Computed values

trigonal Au2 Ba1 La1 Sn2 [P-3m1, No. 164] (+1.5% uniaxial strain along [0001]) was studied in SevenNet-0 (machine-learned potential), where its volume equals 29.6 Å³/atom. Within MACE-MPA-0 (machine-learned potential), tetragonal Ba1 O4 Pt1 Rb2 [I-4m2, No. 119] is found to have a volume of 19.8 Å³/atom. Within LDA, orthorhombic Hf1 Ir4 Ti3 Y2 [C222, No. 21] is found to have a volume of 18.8 Å³/atom. rhombohedral B1 Cl2 O3 Rb1 Zn2 [R32, No. 155] was studied in PBEsol, where its volume equals 21.4 Å³/atom. Within r2SCAN, Sc3ZrAs2 [P-4m2] is found to have a volume of 20.0 Å³/atom. Within PET-MAD-S 1.6 (machine-learned potential), B2AsSb [R3m] (+1.5% uniaxial strain along [1-100]) is found to have a volume of 16.0 Å³/atom. tetragonal As1 Mn1 O1 Sc1 [P4/nmm, No. 129] (+1% biaxial strain in the (001) plane) was studied in r2SCAN+rVV10, where its volume equals 15.1 Å³/atom. Within r2SCAN, rhombohedral Rb1 S1 Te1 Y1 [R3m, No. 160] is found to have a volume of 32.1 Å³/atom. Within r2SCAN, monoclinic Ba1 P3 [P21/c, No. 14] is found to have a volume of 25.4 Å³/atom. Within PBEsol, tetragonal In2 N4 Sc1 Y1 [P4mm, No. 99] (-2% biaxial strain in the (001) plane) is found to have a volume of 12.4 Å³/atom. Within HSE06, YAlOSe2 [P4/nmm] is found to have a volume of 19.1 Å³/atom. Within MACE-MPA-0 (machine-learned potential), orthorhombic Cu2 Ga1 Y2 [Cmmm, No. 65] is found to have a volume of 20.3 Å³/atom.